Calculated properties

| compound | case | method | result |
|---|---|---|---|
| Al(Me-amd)Cl adsorbed on Al-terminated θ-CuAl2(001) | Me-amd: N,N'-dimethylacetamidinate | rev-vdW-DF2 | C–C bond length in the adsorbate 1.52 Å; aluminum–chlorine bond length in the adsorbate 2.15 Å |
| Al(Me-amd)Cl adsorbed on Al/Ni-terminated NiAl(110) | Me-amd: N,N'-dimethylacetamidinate | rev-vdW-DF2 | C–C bond length in the adsorbate 1.49 Å; aluminum–chlorine bond length in the adsorbate 2.16 Å |
| Mo(C2H4)Cl3* on Mo(110) | - | rev-vdW-DF2 | C–C bond length in the adsorbate 1.51 Å; carbon–hydrogen bond length in the adsorbate 1.14 Å; longest molybdenum-chlorine bond length in the adsorbate 2.66 Å |
| Ru(C2H5)(CO)2 adsorbed on Ru(10-15) | - | rev-vdW-DF2 | C–C bond length in the adsorbate 1.52 Å; longest carbon-oxygen bond length in the adsorbate 1.23 Å |